At the r2SCAN level, an O atom (bonded to 3 In and 1 Zn; 2.72 Å from the defect) at interstitial H (charge +1; as a hydroxyl; nearest metals In at 2.3 Å, Zn at 2.5 Å, In at 2.6 Å, In at 2.6 Å and In at 2.9 Å) in amorphous indium zinc oxide with an atomic In:Zn ratio of 1:1 (remark: such values missed their lab check; a learned potential made the glass) shows a ¹⁷O quadrupolar coupling constant C_Q of 1.54 MHz and a quadrupolar asymmetry of 0.19.

At the r2SCAN level, an O atom (bonded to 2 Ga and 1 Zn; 3.55 Å from the defect) at an O vacancy (charge 0; the missing O was bonded to 1 In and 2 Ga; nearest metals Ga at 1.6 Å, Ga at 1.6 Å, In at 2.7 Å, Ga at 3.2 Å and Zn at 3.3 Å) in In-Ga-Zn oxide (amorphous, 2:1:2 metal atomic ratio) (remark: such values missed their lab check; a learned potential made the glass) shows a ¹⁷O quadrupolar coupling constant C_Q of 4.54 MHz and a quadrupolar asymmetry of 0.53.

According to LAK on r²SCAN geometries, an O atom (bonded to 2 Ga and 1 Zn; 3.49 Å from the defect) at an O vacancy holding two H (charge +2; as one H on metal and a hydroxyl; the missing O was bonded to 2 In and 1 Ga; nearest metals Ga at 1.9 Å, In at 2.0 Å, In at 2.3 Å, Ga at 3.3 Å and Zn at 3.6 Å) in amorphous InGaZnO4 (cooled at 3 K/ps) (remark: such values missed their lab check; a learned potential made the glass) has a ¹⁷O quadrupolar coupling constant C_Q of 5.17 MHz.

According to r2SCAN, an O atom (bonded to 1 In and 3 Zn; 2.77 Å from the defect) at interstitial H (charge +1; as a hydroxyl; nearest metals Zn at 2.5 Å, Zn at 2.5 Å, Zn at 2.6 Å, Zn at 2.6 Å and Zn at 2.6 Å) in amorphous indium zinc oxide with an atomic In:Zn ratio of 1:3 (remark: such values missed their lab check; a learned potential made the glass; includes a lasting rearrangement of the glass; the sign means little, as η is near 1) has a ¹⁷O quadrupolar coupling constant C_Q of -1.83 MHz and a quadrupolar asymmetry of 0.90.

According to LAK on r²SCAN geometries, an O atom (bonded to 2 In, 1 Ga and 1 Zn; 2.83 Å from the defect) at an O vacancy holding two H (charge 0; as two H on metals; the missing O was bonded to 2 In and 1 Zn; nearest metals In at 2.1 Å, In at 2.1 Å, Zn at 2.2 Å, In at 3.2 Å and Zn at 3.2 Å) in In-Ga-Zn oxide (amorphous, 5:1:3 metal atomic ratio) (remark: such values missed their lab check; a learned potential made the glass) has a ¹⁷O quadrupolar coupling constant C_Q of 2.60 MHz.

According to HSE06 on r²SCAN geometries, an O atom (bonded to 2 In and 1 Ga at 1.83 to 2.13 Å) (the lower in coupling of 2 such) in amorphous In-Ga-Zn oxide (In:Ga:Zn = 10:1:1) (defect-free, quenched sample 1) (remark: such values missed their lab check; a learned potential made the glass; the sign means little, as η is near 1) has a ¹⁷O quadrupolar coupling constant C_Q of -4.19 MHz.

According to HSE06 on r²SCAN geometries, an O atom (bonded to 3 Ga at 1.84 to 1.98 Å) in amorphous In-Ga-Zn oxide (In:Ga:Zn = 2:2:1) (defect-free, quenched sample 7) (remark: such values missed their lab check; a learned potential made the glass) has a ¹⁷O quadrupolar coupling constant C_Q of 4.91 MHz.

At the LAK on r²SCAN geometries level, an O atom (bonded to 1 In and 3 Zn; 3.16 Å from the defect) at interstitial H (charge -1; as H on metal; nearest metals Zn at 1.6 Å, In at 2.0 Å, Zn at 3.0 Å, Ga at 3.1 Å and Zn at 3.2 Å) in In-Ga-Zn oxide (amorphous, 5:1:6 metal atomic ratio) (remark: such values missed their lab check; a learned potential made the glass; usually not the lowest form at this charge) shows a ¹⁷O quadrupolar coupling constant C_Q of 2.11 MHz.